Simulation summary

* chalcopyrite copper gallium disulfide, Sn at the Cu position, site fraction 1/8: r²SCAN+rVV10 computed widest gap near the Fermi level 0.763 eV, computed gap between filled and empty levels 0.000 eV [experimental value: undoped CuGaS2 (I-42d): band gap = 2.43 eV]
* Ga$_4$N$_3$P (R3m), neutral Ga vacancy (site 2 of 4), simulation box of 32 atoms: rev-vdW-DF2 density of states within about 0.4 eV of the Fermi level 0.200 states/eV per atom
* Mg$_4$Zn$_4$SeTe$_7$ (Pmm2): GGA-PBEsol hole mass (harmonic mean over directions) 0.296 m_e, shear modulus (Hill average) 16.45 GPa, Young's modulus (Hill average) 43.82 GPa, highest zone-centre vibration of the computed cell 302.6 cm⁻¹, energy of mixing from Mg8SeTe7 and Zn8SeTe7 in the Pmm2 structure 19.00 meV/atom, Poisson's ratio (Hill average) 0.332
* CuZnAs (copper zinc arsenide) (P$\bar{3}$m1): r²SCAN density of states within about 0.2 eV of the Fermi level 0.237 states/eV per atom
* Sr$_3$TaAl$_2$O$_9$ (strontium tantalum aluminum oxide) (P$\bar{3}$m1), Zn at the Al position, site fraction 1/6: r²SCAN+rVV10 density of states within about 0.4 eV of the Fermi level 0.454 states/eV per atom
* Sr-Cu-Ga-Sn compound Sr$_2$Cu$_4$Ga$_3$Sn (P$\bar{4}$m2): BEEF-vdW density of states within about 0.4 eV of the Fermi level 0.453 states/eV per atom
* Li$_2$BaCaP$_2$ (lithium barium calcium phosphide) (P$\bar{3}$m1), (11$\bar{2}$0) surface, d$_{slab}$ = 4.4 Å: LDA electron affinity 1.78 eV
* Mg-Sc-Ni compound MgSc$_3$Ni$_2$ (P4/mmm), (101) surface, d$_{slab}$ = 9.1 Å: HSE06 density of states within about 0.2 eV of the Fermi level 0.606 states/eV per atom
* CaZr$_5$N$_6$ (calcium zirconium nitride) (C2/m), (010) surface, d$_{slab}$ = 9.7 Å: HSE06 (remark: doubtful) density of states within about 0.2 eV of the Fermi level 0.263 states/eV per atom
* MgNiO$_3$ (magnesium nickel oxide) (Pnma): SevenNet-0 (machine-learned potential) (remark: without LO-TO splitting) top optical phonon 464 cm⁻¹
* MgSc3Au2 (Pmc21), neutral Au vacancy (next to 4 Mg and 5 Sc), 24-atom cell, from the pure elements: PET-OMAD-S (machine-learned potential) defect formation energy 2.44 eV
* Ta-Cr compound Ta$_4$Cr$_3$ (P6/mmm), neutral Ta vacancy (14-fold site), simulation box of 28 atoms: SCAN density of states within about 0.4 eV of the Fermi level 0.853 states/eV per atom
* ordered Cd$_{0.5}$Hg$_{0.5}$S, (100) slab, roughly 10 Å in thickness, a {110} face of the cubic parent, outermost sulfur substituted with tellurium: r²SCAN ionization potential 4.94 eV
* HfZr2TiN2 (Amm2), (010) surface, 7.6 Å film: GGA-PBEsol surface energy 2.44 J/m²
* Si$_7$C (Pm), P at the Si position (site 5 of 7), 3.57% P doping: r²SCAN lattice constant a 6.004 Å, lattice constant b 3.652 Å, lattice constant c 6.287 Å, mean distance from the doped site to its 4 nearest neighbours 2.277 Å, change in volume per atom -0.580 %
* Mg-Hf-Zr compound Mg$_3$Hf$_3$Zr (P6$_3$/m): r²SCAN lattice constant a 8.488 Å, lattice constant c 4.967 Å, density 7.496 g/cm³, mean distance to the nearest neighbour 3.089 Å, shortest distance between two atoms 3.082 Å